Computed values

| Crystal | Space group | System | Method | Result |
|---|---|---|---|---|
| TaRh2B4 | Immm | uniaxial strain ε = +0.75% along [001] | DFT-r2SCAN | longest center-to-vertex distance in the B coordination polyhedron 1.846 angstrom; mean lateral strain ε_lat -0.218 % |
| AlBN2 | Pm | +1.2% equibiaxial strain in (100) | r2SCAN+rVV10 | longest center-to-vertex distance in the B coordination polyhedron 1.368 angstrom; strain along the (100) plane normal -0.546 % |
| B4P3N | Imm2 | +1% equibiaxial strain in (010) | r2SCAN+rVV10 | longest center-to-vertex distance in the B coordination polyhedron 1.837 angstrom; strain along the (010) plane normal 0.125 % |
| Mo2CoB2 | Immm | -0.5% equibiaxial strain in (001) | DFT-r2SCAN | longest center-to-vertex distance in the B coordination polyhedron 2.057 angstrom; strain along the (001) plane normal 0.330 % |
| CrB-type MoB | - | +0.8% equibiaxial strain in (001) | DFT-r2SCAN | longest center-to-vertex distance in the B coordination polyhedron 1.841 angstrom; strain along the (001) plane normal -0.547 % |
| CrB4 | Immm | uniaxial strain ε = -0.8% along [100] | DFT-r2SCAN | longest center-to-vertex distance in the B coordination polyhedron 1.853 angstrom; mean lateral strain ε_lat 0.110 % |
| BClBrI | P21/m | pressurized to 2 GPa | HSE06+D3 | longest center-to-vertex distance in the B coordination polyhedron 2.099 angstrom; ΔV/V -22.07 % |